Calculated properties

Task: estimate the r²SCAN on HSE06 geometries result for the S_N–Ti_Al pair in 2H-AlN (charge 0, spin 1, about C3v symmetry, nucleus: N with 3 Al at 1.84 to 1.86 Å and 1 Ti at 2.04 Å, 2.04 Å from the atom with the most spin, mean of 3 alike).
Answer: ¹⁴N quadrupole coupling constant e²qQ/h -0.82 MHz and site spin magnetisation (Voronoi-cell integration) 0.040 electrons